compound & space group & case & functional & remark & result \\
\hline
NiPdGeSi & P2$_1$/m & (001) biaxial strain, ε = +3% & PBE & - & mean density of states in a window of roughly ±0.2 eV centred on E$_F$ 0.347 states/eV per atom; strain energy 14.44 meV per atom; mean in-plane normal stress in the tension-positive convention 5.029 GPa \\
titanium(III) oxychloride & Pmmn & (001) biaxial strain, ε = +1.5% & rVV10 & - & mean density of states in a window of roughly ±0.2 eV centred on E$_F$ 0.595 states/eV per atom; strain energy 3.147 meV per atom; mean in-plane normal stress in the tension-positive convention 2.267 GPa \\
Nb$_2$S$_2$SeTe & P3m1 & - & LAK & - & mean density of states in a window of roughly ±0.2 eV centred on E$_F$ 0.936 states/eV per atom \\
intermetallic Rh$_3$Co$_7$ & P3m1 & (0001) biaxial strain, ε = -2% & PBEsol & - & mean density of states in a window of roughly ±0.2 eV centred on E$_F$ 1.047 states/eV per atom; DOS spin polarization near E$_F$ -21.78 %; max. atomic spin moment m$_s$ 1.710 μ_B; mean in-plane normal stress in the tension-positive convention -12.13 GPa \\
intermetallic AgCuCoIn & F$\bar{4}$3m & at a pressure of 10 GPa & PBEsol & - & mean density of states in a window of roughly ±0.2 eV centred on E$_F$ 0.597 states/eV per atom; avg. Fermi velocity v$_F$ 4.776 10⁵ m/s; DOS spin polarization near E$_F$ -11.52 %; max. atomic spin moment m$_s$ 0.460 μ_B \\
Ag & Im-3m & - & PBEsol & - & mean density of states in a window of roughly ±0.2 eV centred on E$_F$ 0.279 states/eV per atom; avg. Fermi velocity v$_F$ 13.75 10⁵ m/s; second-order elastic constant C$_{11}$ 110.1 GPa; second-order elastic constant C$_{12}$ 120.6 GPa; second-order elastic constant C$_{44}$ 69.05 GPa \\
CuAl2 & Fm-3m & on the lattice of PtAl2 & LDA & - & mean density of states in a window of roughly ±0.2 eV centred on E$_F$ 0.314 states/eV per atom; avg. Fermi velocity v$_F$ 10.84 10⁵ m/s \\
hcp ruthenium & P6$_3$/mmc & - & PBE & doubtful & mean density of states in a window of roughly ±0.2 eV centred on E$_F$ 0.812 states/eV per atom \\